Calculated properties

| Compound | Symmetry | Functional | Largest local d moment surviving at long times in the paramagnet [μB] | max. instantaneous d moment [μB] |
|---|---|---|---|---|
| Fe3Al | Fm-3m | PBEsol+DMFT | 2.301 | 2.601 |